Within r2SCAN, Mg2ZrFe9 (R-3m) is found to have a magnetisation of 1.46 T and a spin polarisation at Fermi level of -48 %.
Within r2SCAN, CoRh2Ga8 (C2/m, No. 12) is found to have a field gradient Vzz (Co) of -2.65 ×10²¹ V/m², a field gradient's asymmetry (Co) of 0.98, a quadrupole coupling size (Co) of 26.9 MHz, a highest NQR line (Co) of 5.16 MHz, a field gradient Vzz (Rh) of -2.15 ×10²¹ V/m² and a field gradient's asymmetry (Rh) of 1.
CsAgTiCl6 (P312) was studied in r²SCAN + SOC, where its r2SCAN gap with the coupling equals 1.35 eV.
Within r²SCAN+rVV10, CaH2Cl6 (C2/c) is found to have an electron density of states mass of 16 m_e, an effective density of conduction states at 300 K of 1.6e+21 per cm³, a distance to the next conduction band of 0.00 eV, a hole density of states mass of 32 m_e, an effective density of valence states at 300 K of 4.6e+21 per cm³ and a distance to the next valence band of 0.00 eV.